Calculated properties

## regular Hf–O bond near the m-HfO₂(001)/a-SiO₂ interface, 0.1 Å into the monoclinic HfO2 from interface 2, total charge 0, reaction: among the atoms of Hf-O + H2, a step that breaks Si-O and H-H and forms Si-H, Si-O and O-H
RPBE results
remark: one path at one site in one model; not checked against measurements
reaction energy (final less initial state): 1.39 eV

## orthorhombic Pca2₁ ZrO₂, (011) film at -1% biaxial strain, uniform polarization reversal through the tetragonal structure
r2SCAN+rVV10 results
mean travel of the anions relative to the cations: 0.590 Å
effective charge of an anion over its travel: -1.98 e

## the reaction Al(CH2CHCH2)(N(CH3)2)* → Al(N(CH3)2)* + CH2CHCH2* on Al-terminated Ni2Al3(10-11)
rev-vdW-DF2 results
remark: this method missed its lab check; the barrier may be too low, as DFT didn't follow the whole path
activation barrier from the adsorbed reactant: 1.02 eV

## amorphous SiO2 with 4.1 F per nm², etch step (*O)SiF3 + Cl(g) → *O• + SiClF3(g) (Cl• breaking the last Si-O back bond, from the Si side; once the site has reacted with 1 HF), at a site where one Si atom starts bonded to F at 1.56, F at 1.56, F at 1.57, O at 1.60 Å, 1.45 nm² cell
r2SCAN+rVV10 results
remark: not checked against measurements; one patch of a glass that a learned potential made; one site of one small amorphous model; the surface is metastable, as it has a lower form
desorption energy of the gaseous product: 0.47 eV

## La/Na co-substituted Sr₅Ti₄O₁₃ (Ruddlesden-Popper phase, 2 La and 2 Na replacing Sr in 2 f.u.), lowest arrangement found, stress-free, space group P1, the ideal Ruddlesden-Popper cell's axes a ≤ b
PBEsol on r2SCAN+rVV10 geometries results
remark: not checked against measurements; its symmetry isn't settled
mean Born effective charge of Sr along a: 2.48 e
mean Born effective charge of Sr along b: 2.48 e
mean Born effective charge of Sr along c: 2.70 e
mean Born effective charge of Ti along a: 6.70 e
mean Born effective charge of Ti along b: 6.69 e
mean Born effective charge of Ti along c: 5.49 e

## bixbyite In2O3 (space group Ia-3), Zn on In's site next to a vacancy of In, on the In site with 6 O neighbours at a mean 2.18 Å and the In site with 6 O neighbours at a mean 2.19 Å, net spin 4 μB at charge +2 and 3 μB at charge +1
HISS + one-dimensional multiphonon theory with HSE06 coupling results
remark: the same atoms are lower as another defect; the spin is unsure; the host also self-traps holes; other routes probably dominate; the repulsion is overstated; such values missed their lab check badly, and real capture can be far faster
direct multiphonon capture cross-section at 300 K (hole capture at charge +1): 1.7e-21 cm²

## rutile titanium dioxide (space group #136), F_O defect, net spin 0 μB at charge +1 and 1 μB at charge 0
HISS results
remark: depends on the cell's size; such values missed their lab check
relaxation energy (charge +1, from the geometry of charge 0): 1.24 eV
Huang Rhys factor (charge +1, from the geometry of charge 0): 22
effective phonon energy (charge +1, along the +1/0 configuration coordinate): 51 meV
effective phonon energy (charge 0, along the +1/0 configuration coordinate): 48 meV

## molybdenum disilicide (MoSi₂) (space group #139), (001) cleavage through a layer of substitutional C on Si sites, C11b structure, 2.44 C per nm² or 1 per 4 primitive cells of the plane, neutral cell, cut between atomic planes 1.33 Å apart, with Si outermost on both sides, with C on the relaxed surface after cleaving
r2SCAN meta-GGA results
Bader charge of C: -1.60 e
shortest C-Si distance: 1.894 Å
height of C above the outermost host atom: -0.84 Å

## amorphous gallium zinc oxide with an atomic Ga:Zn ratio of 5:1, Ga atom (bonded to 5 O; 3.49 Å from the defect) at interstitial H (charge -1; as H on metal; nearest metals Zn at 1.7 Å, Ga at 1.7 Å, Zn at 2.8 Å, Ga at 3.1 Å and Ga at 3.1 Å)
LAK on r2SCAN geometries results
remark: such values missed their lab check; a learned potential made the glass; usually not the lowest form at this charge
quadrupole coupling C_Q of ⁷¹Ga: -14.6 MHz

## AlCl₃* → AlCl₂* + Cl* on NiAl(110), Al/Ni termination, 2.4 OCH(CH3)CH2NMe2 per nm² precoverage, 1.64 nm² cell, dmap: 1-dimethylamino-2-propoxide
optB88-vdW//rev-vdW-DF2 results
remark: the same calculation in rev-vdW-DF2 missed its lab check on clean surfaces' barriers; the layer has a lower arrangement that the search missed; the saddle has no imaginary mode on a rigid slab; the layer rearranges into a higher form than its reference, and a lower one may exist; any barrier to entering the layer is left out
energy of the transition state relative to the gas-phase reactant: -2.13 eV

## a-InGaZnO₄ surface at a coverage of 6.9 OH/nm², band of the Ga-O stretch of O bonded to Ga and Mo (mixed with the Mo-O stretch of O bonded to Ga and Mo; one mode per cell) at the reacting site before the step O-MoO2Cl* + H2O → O-MoO2(OH)* + HCl (earlier: MoO2Cl2 binds at O-H and loses Cl as HCl), 1.2 nm² cell
rev-vdW-DF2 results
remark: one small patch, and a learned potential made the glass
mean length of the stretching bonds: 1.846 Å

## SiHCl₃* → SiHCl₂* + Cl* step on CsCl-type RuSi(110) with Ru/Si termination and a tmm precoverage of 2.1 nm⁻², 0.97 nm² cell, tmm: trimethylenemethane
rev-vdW-DF2 results
remark: this method missed its lab check on clean surfaces' barriers; it may split as it lands
activation barrier from the adsorbed reactant: 0.62 eV